DFT results

orthorhombic Co$_6$Ni$_3$Cu (Amm2)
functional: HSEsol
net magnetic moment μ: 1.41 Bohr magnetons per atom

orthorhombic Ca$_2$ZnO$_3$ (Immm), point defect V$_\text{O}^{×}$ (site 1 of 2), 30 atoms/cell
functional: GW (G0W0 from r²SCAN)
remark: doubtful
calculated largest gap near E$_F$: 2.178 eV

trigonal Hf$_4$S$_5$Se$_3$ (P3m1)
functional: r²SCAN+rVV10
calculated largest gap near E$_F$: 0.971 eV
calculated E$_{LUMO}$ − E$_{HOMO}$: 0.971 eV

scheelite-type LiScF$_4$ (001), 10.0 Å slab
functional: HSE
electron affinity χ: 2.31 eV

CaScPt2Al (I-4m2)
functional: r²SCAN-L
calculated energy band gap: 0.00 eV

trigonal Sc$_3$In$_2$GaN$_6$ (P$\bar{3}$m1), point defect O$_\text{i}^{×}$, 36 atoms per supercell, pure elements as reference
functional: r²SCAN
E$_f$: -0.01 eV

tetragonal ScAg$_4$ (110) (I4/m), 4.6 Å slab
functional: AM05
workfunction: 3.91 eV

IrInO4 (P21/c)
functional: r²SCAN+SOC
calculated energy band gap: 0.00 eV

MnPt2Pd6 (C2/m)
functional: HSE
remark: not the ground state
net magnetic moment μ: 0.82 Bohr magnetons per atom

orthorhombic BeSiP$_2$ (Pmn2$_1$)
functional: r²SCAN
lattice parameter a: 3.627 Å
b-axis lattice constant: 7.230 Å
c: 5.104 Å
density: 2.458 g cm⁻³
average nearest-neighbor distance ⟨d$_{NN}$⟩: 2.178 Å
mean nearest-neighbour (NN) distance of phosphorus for a coordination number of 4: 2.218 Å

tetragonal Zr$_5$Ti$_4$Ir$_4$ (110) (I4/m), 14.9 Å slab
functional: HSE
N(E) within ~0.2 eV of E$_F$: 0.531 states/eV per atom

Heusler UNi$_2$In, point defect Hf$_\text{U}$, 1 out of 8
functional: GGA-PBEsol
N(E) within ~0.4 eV of E$_F$: 1.520 states/eV per atom

Nb8W2Mo (C2/m), (100) surface, 11.5 Å film
functional: r²SCAN
N(E) within ~0.2 eV of E$_F$: 0.915 states/eV per atom

CdS (R3m), (11-20) surface, 6.2 Å film
functional: HSE
calculated energy band gap: 2.92 eV
expt.: bulk CdS (P63mc): band gap = 2.4 eV (295 K)

antiperovskite Ca$_3$SnO (Pm$\bar{3}$m), point defect Sb$_\text{Sn}$, 1 out of 8
functional: N12
remark: doubtful
total magnetization of the cell: 0.001 Bohr magnetons
highest spin moment of any atom: 0.000 Bohr magnetons

monoclinic Ba$_2$Ir$_2$SO$_3$ (Pm)
functional: HSE
N(E) within ~0.4 eV of E$_F$: 0.284 states/eV per atom